At the MACE-MPA-0 (machine-learned potential) level, SrIr₂In₉ (space group P6/mmm) (remark: without LO-TO splitting) shows a highest phonon wavenumber at q = 0 (without LO–TO splitting) of 211 1/cm.
According to PET-OMAD-S (machine-learned potential), ordered In₀.₈Al₀.₂P₀.₂Sb₀.₈ (space group Imm2) (remark: without LO-TO splitting) has a highest phonon wavenumber at q = 0 (without LO–TO splitting) of 329 1/cm.
At the GGA-PBEsol level, AsSeO (space group I4/mmm) (remark: without LO-TO splitting) shows a highest phonon wavenumber at q = 0 (without LO–TO splitting) of 397 1/cm.
According to GGA-PBEsol, VSiO2 (space group R-3m) (remark: without LO-TO splitting) has a highest phonon wavenumber at q = 0 (without LO–TO splitting) of 649 1/cm.